Calculated properties

Q: What does PBEsol give for wurtzite InN (P6_3mc, #186) (at 3 GPa)?
A: The length of lattice vector a is 3.515 angstrom, the c is 5.674 angstrom, the mass density is 7.049 g/cm^3, the average nearest-neighbor distance ⟨dNN⟩ is 2.142 angstrom, the smallest first-neighbour distance of nitrogen is 2.142 angstrom and the maximum first-shell N–neighbour separation r_max is 2.151 angstrom.
Experiment gives InN (hexagonal, P63mc) at ambient pressure a = 3.54, c = 5.705 Å and a density of 6.88 g/cm³ (298 K).

Q: What does PW91 give for NbMoCo6 (P-6m2, #187)?
A: The electronic density of states near the Fermi level (within about 0.2 eV) is 0.972 states/eV per atom.